First-principles data

reaction of H2O2 with Si(OSiH3)3–OH (model compound for SiO2) in water that cleaves the Si–O linkage but not the reagent's O–O bond, 3 extra explicit H2O, [etchant] = 1 M, associative pathway; PBE0-D3(BJ)/SMD//B3LYP-D4 (remark: this method missed its lab check); Gibbs energy of the reactant complex relative to the separated reactants (25 °C): 19.9 kJ/mol; Gibbs energy of the first transition state relative to the separated reactants (Si-O forms and 3 H transfers, 25 °C): 84.0 kJ/mol; Gibbs energy of the intermediate relative to the separated reactants (adduct, 25 °C): 70.8 kJ/mol; Gibbs energy of the second transition state relative to the separated reactants (Si-O breaks, 25 °C): 83.0 kJ/mol; Gibbs energy of the product complex relative to the separated reactants (25 °C): 39.1 kJ/mol
solid SiBr4, molecular crystal, space group P21/c, 4 formula units per primitive cell; rev-vdW-DF2; density: 3.472 g/cm³; lattice constant along the unique axis: 6.676 Å; lowest optical phonon wavenumber at Γ: 24 cm-1
reaction Si2H6* + Cl* → SiH3SiH2* + HCl* on Si-terminated Mo3Si(110); rev-vdW-DF2 (remark: not checked against measurements; an adsorbate has partly split); reaction energy (each species adsorbed separately): 0.45 eV
Sn on Ga's site with added H near the interface of amorphous HfO2 on amorphous InGa3Zn2O8, 1.4 Å into the amorphous InGa3Zn2O8 from interface 1; r²SCAN (remark: one site in one model; one charge is only metastable; the passivant doesn't stay bonded at the defect; includes a wider rearrangement of the stack; the same calculation in HSE06 missed its lab check); transition level above valence band of amorphous InGa3Zn2O8 (+2/0): 2.96 eV